Computed values

V3BrCl7 in Cm; r2SCAN+U+rVV10 shifted to the HSE06 gap; long-wavelength refractive index: 2.44; ion-clamped dielectric constant: 5.94; RI at 589 nm: 1.77; optical anisotropy Δn in the long-wavelength limit: 0.806; refractive-index anisotropy at 589 nm: 0.434; threshold energy for direct absorption of 1 per micrometer: 1.09 eV
Rb2KZnCl5 in I4/mcm; r2SCAN+rVV10 shifted to the HSE06 gap; long-wavelength refractive index: 1.63; ion-clamped dielectric constant: 2.66; RI at 589 nm: 1.65; optical anisotropy Δn in the long-wavelength limit: 0.003; refractive-index anisotropy at 589 nm: 0.003; Abbe's number: 49